HgBeTe₂ (I-42d) by HSEsol → calculated energy gap 1.94 eV
Sr₄As₂O (I4/mmm) by G0W0@r²SCAN → calculated minimum direct gap minus fundamental gap from G0W0, excluding exciton binding 0.06 eV
CaV₄O₁₀ (Pmm2) by r²SCAN+U → atomic volume 13.0 Å³/atom
Fe₅Co₂ (R-3m) by r2SCAN meta-GGA → enthalpy of formation -0.15 eV/atom